| Crystal | Space group | Case | Functional | Remark | Result |
|---|---|---|---|---|---|
| Ti2NbN3(001) surface | I4/mmm | 12.9 Å thick film | PBEsol | - | vacuum work function 3.19 eV |
| Hf2NbN3(001) surface | Immm | 9.5 Å thick film | PBEsol | - | calculated energy gap 0.00 eV |
| Ga10AlInP10As2 | P1 | V(P)^0 center (site 6 of 10), 24-atom simulation cell, with respect to the elemental phases | PBE | doubtful: it includes the strain energy of another functional's geometry | energy of formation 1.58 eV |
| Hg3Zn3Se3TeS2 | P31m | - | PET-OMAD-S (machine-learned potential) | - | polycrystalline shear wave velocity 1.692 km/s; elastic Debye temperature θ_D 193.4 K |
| AlIn2Ga2P3As2 | Cm | - | PBE+D3(BJ) | - | calculated energy gap 0.66 eV |
| L12 Co3Pd | - | - | SevenNet-0 (machine-learned potential) | - | polycrystalline shear wave velocity 2.403 km/s; elastic Debye temperature θ_D 350.6 K |
| Mo3ReS7Te | P3m1 | V(S)^0 center (site 6 of 7), 36-atom simulation cell, with respect to the elemental phases | MACE-MPA-0 (machine-learned potential) | doubtful: it includes the strain energy of another functional's geometry | energy of formation 2.39 eV |
| TaSiC2(11-20) surface | P3m1 | 6.4 Å thick film | PBEsol | - | E_vac − E_CBM 4.08 eV |